Within r²SCAN, Pt5Ga (C2/m) is found to have a compression modulus of 247 GPa.
ScNi2B (P6222) was studied in r²SCAN, where its V/N equals 12.0 Å3/atom.
Rb3Lu(AsO4)2 (P-3m1) was studied in r2SCAN shifted to the HSE06 gap, where its absorption threshold for vertical transitions at α = 1 μm⁻¹ equals 6.46 eV, its theoretical offset of the absorption onset above the band gap equals 0.82 eV, its absorption threshold for vertical transitions at α = 10 μm⁻¹ equals 6.92 eV, its absorption coefficient at 589 nm from direct transitions equals 0.00 per μm and its photovoltaic efficiency limit of a 0.5 μm film from direct optical transitions equals 0.0 %.
Ti4AlN2 (Cmcm) was studied in r²SCAN, where its volume-normalized absorption cross section of a small nanosphere in water (400–700 nm) equals 15 μm²/μm³ and its volume-normalized absorption cross section of a small nanosphere in water (700–1350 nm) equals 5.5 μm²/μm³.
Within r2SCAN+rVV10, C10H7Fe2NO7Se2 (P-1) is found to have an energy above the convex hull of 276 meV/atom, a crystal binding energy relative to isolated atoms of 5.07 eV/atom and a density ρ of 2.37 g/cm3.
Within r2SCAN+U, Tl3Cu2PdF9 (C2) is found to have a net magnetization of 0.00 μ_B/atom.
Within r²SCAN, Fe3Sn (Pm-3m) is found to have a closest Fe–Fe contact distance of 2.70 Å and a shortest Fe–Sn distance of 2.70 Å.
Within r2SCAN+U, Bi2FeTiO6 (Pm) is found to have a Néel temperature of 6.4 K, a magnetic transition temperature (MFA) of 12 K, a Curie–Weiss θ of -10 K, a spin-wave bandwidth of 1.6 meV, a maximum spin-wave velocity of 1.0 km s⁻¹ and a smallest spin wave velocity of 0.28 km s⁻¹.
Within r²SCAN, Li2LaIO6 (R-3) is found to have a shortest I–O distance of 1.88 Å, a shortest Li–O distance of 1.96 Å and a shortest La–O distance of 2.43 Å.
Within r²SCAN, YScAs (P4/nmm) is found to have a V/N of 22.3 Å3/atom.
FeGeO3 (C2/c) was studied in HSE06, where its largest sphere-integrated Fe moment magnitude equals 3.49 μ_B.
Gd3IrGa2AlGe2 (Amm2) was studied in r²SCAN, where its DOS at EF equals 0.23 per eV per atom.